DFT results

According to r²SCAN, hexagonal Si3N4 (silicon nitride) (space group P63/m, No. 176) (β-Si3N4 prototype, sheared along [-12-10] on (10-10), all other stresses zero) (remark: past the peak, where the crystal may have given way) has a distance between the Si-N neighbours that the load stretches most (at 27.1% shear strain) of 1.816 Å.